ferroelectric LiNbO3 in R3c by DFT (LDA) (remark: doubtful: it includes the strain energy of another functional's geometry) => energy per atom referenced to the P4mm structure -95.84 meV atom⁻¹